Simulation summary

Crystal, Space group, System, Theory, Remark, Result, lab value
Hf2CO (0001) surface, "R-3m, no. 166", -, DFT (r2SCAN), -, work function 4.4 eV, -
Mo2ScZn3O8, "P-1, no. 2", -, r²SCAN+U, -, net moment 0.0 μB/atom, -
rhombohedral BiAlO3, R3c, -, hybrid DFT (HSE06), -, theoretical least direct gap 4.22 eV; density 8.49 g/cm³; energy above competing phases 70 meV/atom, "density = 8.201 g/cm³ (perovskite, from unit-cell volume)"
Ni2V2O7 (nickel pyrovanadate), "P2_1/c, no. 14", (001) face, DFT (r2SCAN), -, surface energy 0.9 J/m2, -
In5AuSe4S4, "P-42m, no. 111", -, DFT (r2SCAN), -, electronic permittivity by r2SCAN 7.44, -
Rh2SrP2, "I4/mmm, no. 139", -, DFT (r2SCAN), -, shear modulus 41 GPa; Young's modulus 108 GPa, -
In4AsP3, Amm2, -, r²SCAN's bands fitted to HSE06's (with spin-orbit coupling), -, "band gap of the bands used, in HSE06 with spin-orbit coupling 0.99 eV", -
Cu2Ga2TeSe3, C2, -, hybrid DFT (HSE06), -, theoretical least direct gap 1.31 eV; density 5.58 g/cm³; energy above competing phases 14 meV/atom, -
MgP4O6Cl10, "P-1, no. 2", -, "at 0 K, the Pockels tensor", -, largest clamped Pockels coefficient r 0.00 pm/V; clamped n³r over the permittivity along the field in the best direction 0.00 pm/V; largest clamped n³r 0.00 pm/V, -
ordered CdSnSb0.5P1.5, "C2, no. 5", -, "strained cells' levels (r²SCAN, without spin-orbit coupling)", -, holes' deformation potential 1.3 eV, -
Sr3Pd2As3, Cmcm, (010) surface, DFT (r2SCAN), -, work function 3.3 eV, -
Ba2HfO4, I4/mmm, -, B3LYP, -, theoretical least direct gap 5.45 eV; theoretical band gap with spin-orbit coupling 5.27 eV; density 7.14 g/cm³; energy above competing phases -9 meV/atom, -
In2SrSe4 (131) surface, "Fddd, no. 70", -, DFT (r2SCAN), -, surface energy 0.4 J/m2, -
IrNiP, "F-43m, no. 216", -, "the bands' velocities (r²SCAN, with PBEsol's spin-orbit correction)", -, plasma energy in r2SCAN 5.70 eV, -
Al3Ni4Mn, "Im-3m, no. 229", -, "r²SCAN, at 300 K with vibrations", -, volume at 300 K with vibrations by r2SCAN 12.02 Å³ per atom, -
L10 CoPt, P4/mmm, -, DFT (r2SCAN), -, energy of formation -0.1 eV/atom, -
CuMnSb2 (02-21) surface, "P-3m1, no. 164", -, DFT (r2SCAN), -, work function 4.4 eV, -
AlZnSbTe, "R3m, no. 160", -, Boltzmann equation in r²SCAN, -, "share of the lattice thermal conductivity that is tunnelling between modes at 300 K by the Boltzmann equation in r2SCAN 0.26 %; ratio of the best direction's lattice thermal conductivity to the worst's at 300 K by the Boltzmann equation in r2SCAN 1.11; lattice thermal conductivity in its worst direction at 300 K by the Boltzmann equation in r2SCAN 14.43 W/(m K); mean width of the phonons, as a share of their frequency, at 300 K by the Boltzmann equation in r2SCAN 0.67 %; mean lattice thermal conductivity at 300 K by the Boltzmann equation in r2SCAN 15.51 W/(m K)", -
CoMnB3, "Cmcm, no. 63", -, DFT (r2SCAN), -, bulk modulus 247 GPa, -
CaSr4Ge3, "I4/mcm, no. 140", -, DFT (r2SCAN), -, "spin polarisation of the current, negative for the minority spin 0.00 %; lowest plasma frequency of any direction 0.46 eV; highest plasma frequency of any direction 0.46 eV; resistivity times mean free path 702.9 10⁻¹⁶ Ω m²; resistivity times mean free path, along the best axis 680.0 10⁻¹⁶ Ω m²; resistivity times mean free path, along the worst axis 715.0 10⁻¹⁶ Ω m²", -
CuNi3, "I4/mmm, no. 139", -, DFT (r2SCAN), -, density 9.31 g/cm³; energy above competing phases 41 meV/atom; cohesive energy 4.41 eV/atom; states at Fermi level 0.83 per eV per atom, -
Ga3O3N, "R-3m, no. 166", -, DFT (r2SCAN), -, volume 10 Å³/atom, -
InBa3N, "Imma, no. 74", -, rev-vdW-DF2, -, density 5.32 g/cm³; energy above competing phases 76 meV/atom; states at Fermi level 1.26 per eV per atom, -
ScGa(BO3)2, R-3, -, "strained cells' levels (r²SCAN, without spin-orbit coupling)", -, electrons' deformation potential 4.5 eV, -
HoFe3B2, P6/mmm, -, r²SCAN+rVV10, 4f moments left out, net moment 0.0 μB/atom, -
Zr7Sc, "P-6m2, no. 187", -, DFT (r2SCAN), -, net moment 0.0 μB/atom, -
Ra4OF6, P42/nmc, (110) surface, DFT (r2SCAN), may be polar, surface energy 1.0 J/m2, -
Sr3B2N4, Pm-3m, -, "AMSET without the carriers' screening of phonons (r²SCAN's bands fitted to HSE06's, with spin-orbit coupling)", -, mobility of holes at 600 K by AMSET 3 cm²/(V s); peak power factor with holes at 600 K by AMSET 3.1 μW/(cm K²); Seebeck coefficient with 10¹⁹ holes per cm³ at 600 K by AMSET 442 μV/K; peak figure of merit with holes at 600 K for an assumed lattice 0.17; mobility of holes at 600 K by AMSET along the second-best axis 3 cm²/(V s); rate at which polar phonons scatter holes in the pure crystal at 600 K 644.2 per ps, -
VS3, "P2_1/m, no. 11", -, hybrid DFT (HSE06), -, theoretical band gap 1.5 eV, -
La3Ir2Zn3, Cmcm, -, DFT (r2SCAN), -, bulk modulus 76 GPa, -
V2CuTe4 (10-2) surface, "Pm, no. 6", -, DFT (r2SCAN), -, surface energy 0.4 J/m2, -
Sc3Ni4Ge4, Immm, "(015) surface, no spin", r²SCAN+rVV10, -, work function 4.2 eV, -